First-principles data

Mn2FeSbO6 (Pc); r²SCAN; density: 5.92 g/cm^3; energy relative to competing phases: 76 meV per atom; energy of cohesion: 4.79 eV per atom; vs measured: Mn2FeSbO6 (ilmenite type, R-3): density = 5.63 g/cm³
FeSc2 (P-1, No. 2); r²SCAN; density: 4.07 g/cm^3; energy relative to competing phases: 108 meV per atom; energy of cohesion: 4.21 eV per atom; electronic density of states at the Fermi level N(E_F): 0.64 per eV per atom
Ga5Cu6 (Cm, No. 8); r²SCAN; density: 8.11 g/cm^3; energy relative to competing phases: 112 meV per atom; energy of cohesion: 3.42 eV per atom; electronic density of states at the Fermi level N(E_F): 0.26 per eV per atom
TaTiGaO6 (P42nm, No. 102); r²SCAN; density: 6.81 g/cm^3; energy relative to competing phases: 24 meV per atom; energy of cohesion: 6.49 eV per atom
stannite-type SnCdCu2S4; r²SCAN; density: 4.75 g/cm^3; energy relative to competing phases: 6 meV per atom; vs measured: density = 4.778 g/cm³ (stannite, 300 K, X-ray)
hexagonal La2O3 (P-3m1, No. 164); r²SCAN; density: 6.58 g/cm^3; energy relative to competing phases: -446 meV per atom; energy of cohesion: 6.96 eV per atom; vs measured: density = 6.51 g/cm³ (theoretical full density), cohesive energy = 7.052 eV per atom (heats of formation)
ScIr3Si7 (R-3c); r²SCAN; density: 8.36 g/cm^3; energy relative to competing phases: -48 meV per atom; energy of cohesion: 5.98 eV per atom; electronic density of states at the Fermi level N(E_F): 0.04 per eV per atom; vs measured: density = 8.403 g/cm³ (from lattice constants, X-ray diffraction)
Lu2Ba3O6 (I4/mmm, No. 139); r²SCAN; density: 7.15 g/cm^3; energy relative to competing phases: 20 meV per atom; energy of cohesion: 6.13 eV per atom